In3As2Sb (P1), (010) in-plane biaxial strain of +1.5% by PET-OMat-S+D3(BJ) (machine-learned potential) → cell volume per atom 31.2 Å3/atom